Simulation summary

compound, case, functional, remark, A_iso(¹⁷⁷Hf) [MHz], dipolar ¹⁷⁷Hf hyperfine coupling constant T (A∥ = a_iso + 2T) [MHz]
monoclinic hafnium dioxide, "Al-for-Hf substitution next to an O vacancy, charge +2, spin 1/2, on the O site with 3 Hf at a mean 2.08 Å, about C1 symmetry, nucleus: Hf with 7 O at 2.03 to 2.26 Å, 4.32 Å from the atom with the most spin", PBEsol on HSE06 geometries, the isotropic part lacks core polarization, 5.57, 2.23